First-principles data

HSE06 hybrid DFT gives amorphous In_5La_1O_x (remark: a learned potential made the glass; not checked against measurements; this method's gaps are too narrow, to judge by measurements on In-Ga-Zn oxides; larger cells give narrower gaps) a theoretical gap with tail states of 2.48 eV.